Si0.5Ge0.5(100)-(2×1), each dimer atom carrying one H, after 0.8 HCl per nm² have adsorbed, surface area of 1.23 nm² per cell / r2SCAN+rVV10 (remark: a rebuilt layer, which a real surface needn't reach; from a provisional projection; one random arrangement of the alloy) / average ICOHP of intact back bonds to Ge and Si before modification, for surface Si that bonds to 1 added Cl -5.34 eV / mean back-bond ICOHP after the modification step for surface silicon bearing 1 added Cl (intact bonds to germanium and silicon only) -5.30 eV